{"compound": "gaseous AlH3(py)", "system": "name: trihydrido(pyridine)aluminium", "method": "ωB97M-V without VV10//ωB97X-D3(BJ)", "remark": "not checked against measurements", "electronic contribution to the mean static polarizability [Å³]": 14.4}
{"compound": "the reactant complex of the gas-phase oxidative addition Co(CO)3 + NH3 → CoH(NH2)(CO)3", "system": "doublet", "method": "ωB97X-D3(BJ)", "entropy relative to the separated reactants at 298 K and 1 bar [J/(mol K)]": -123.5, "Hirshfeld fragment charge (first reactant) [e]": -0.25, "excess of spin-up over spin-down electrons on the first reactant's atoms": 0.98}
{"compound": "thermal ALD of CoAl on Al/Co-terminated CoAl(110) from Co(CH2CHCH2)(CO)3, then Al(N(CH3)2)3, then H2", "system": "doses: 10 Pa for 2 s then 100 Pa for 10 s then 100 Pa for 10 s, with 5 s purges", "method": "a mean-field microkinetic model on optB88-vdW//rev-vdW-DF2 (worse than guessing on published processes)", "remark": "this model missed its lab check; growth from the precursor alone may be false; the model has no sink for the precursor's carbon, so any that stays limits growth; unlimited, CVD-like growth from an endless supply of gas, with solid C favoured", "net growth per cycle (GPC) of Al at 200 °C [atoms/nm²]": 2.3, "net growth per cycle (GPC) of Co at 200 °C [atoms/nm²]": 2.3, "net growth per cycle (GPC) of Al at 300 °C [atoms/nm²]": 3.3, "net growth per cycle (GPC) of Co at 300 °C [atoms/nm²]": 2.9}
{"compound": "SiH3I on the Si-terminated (111) surface of NiSi2", "method": "r2SCAN+rVV10//rev-vdW-DF2", "remark": "the same calculation in rev-vdW-DF2 missed its lab check on binding energies", "Gibbs adsorption energy within the harmonic approximation at 200 °C and 10 Pa [eV]": 0.77, "Gibbs adsorption energy within the harmonic approximation at 300 °C and 10 Pa [eV]": 1.00, "Gibbs adsorption energy within the harmonic approximation at 400 °C and 10 Pa [eV]": 1.22}
{"compound": "first transition state in the aqueous cleavage of the Si-C bond of SiF3-CH3 (a cluster model of a low-k organosilicate) by HF2⁻", "system": "4 further explicit waters, etchant at 1 mol/L, associative path; at this point: Si-F forms", "method": "ωB97M-V/SMD//B3LYP-D4", "Wiberg bond index (WBI) for the Si-C bond to the departing group": 0.83, "IAO atomic charge at the Si centre [e]": 1.97, "net atomic charge of the leaving C from IAO population analysis [e]": -0.94, "Wiberg bond index (WBI) for the incipient Si–F bond": 0.18}
{"compound": "aqueous cleavage of the Si-O bond of Si(OH)3-OCH3 (a cluster model of deposited SiO2) by F⁻", "system": "associative pathway, 3 additional explicit waters, etchant concentration 1 mol/L", "method": "PBE0-D3(BJ)/SMD//B3LYP-D4", "remark": "this method missed its lab check", "ΔG‡(25 °C, largest rise from reactants or any earlier minimum) [kJ/mol]": 68.5, "log10 of the per-bond transition state theory rate in s⁻¹ at 25 °C in 1 M etchant": 0.8}
{"compound": "MgCp2 adsorbed on α-cristobalite SiO2(101) with 2.4 OSiMe3 and 2.4 OH per nm²", "system": "molecularly adsorbed at 0.61 per nm²", "method": "r2SCAN+rVV10", "remark": "one of several forms of this termination", "closest nonbonded H···H contact between adsorbate and surface [Å]": 2.33, "maximum adsorption-induced Mg–C bond length change [Å]": 0.011}
{"compound": "gaseous MoCp2Br", "system": "name: bromobis(cyclopentadienyl)molybdenum", "method": "PBE0-D3(BJ)//ωB97X-D3(BJ)", "remark": "not checked against measurements; a ground state's spin is unsure", "adiabatic ionisation energy [eV]": 6.27}